[the Bethe-Salpeter equation (on r2SCAN's bands, from G0W0's gap)] Na3InSiO5 in Pna21, gap: G0W0: calculated lowest dipole-allowed excitonic transition energy (using the G_0W_0 gap) = 4.85 eV
[the Bethe-Salpeter equation (on r2SCAN's bands, from G0W0's gap)] vacancy-ordered double perovskite K2TiCl6, gap: G0W0: calculated lowest dipole-allowed excitonic transition energy (using the G_0W_0 gap) = 3.39 eV
[the Bethe-Salpeter equation (on r2SCAN's bands, from G0W0's gap)] SrSiS3 in Cmce, gap: G0W0: calculated lowest dipole-allowed excitonic transition energy (using the G_0W_0 gap) = 4.99 eV
[the Bethe-Salpeter equation (on r2SCAN's bands, from G0W0's gap)] KScO2 in R-3m, gap: G0W0: calculated lowest dipole-allowed excitonic transition energy (using the G_0W_0 gap) = 5.95 eV